Calculations on SiH₃CH₃/C54-TiSi₂(111) (Si-terminated, Si precoverage 8.8 nm⁻²) (lateral cell area: 1.36 nm²) with rev-vdW-DF2 yield a C-H bond length within the adsorbate of 1.10 Å, a C-Si bond length within the adsorbate of 1.88 Å and a longest Si-H bond length within the adsorbate of 1.50 Å.

Calculations on CH4 adsorbed on Ru/Si-terminated CsCl-type RuSi(110) precovered with 8.2 CH3 per nm² (lateral cell area: 0.97 nm²) with rev-vdW-DF2 (remark: the surface itself rearranges) yield a C-H bond length within the adsorbate of 1.10 Å.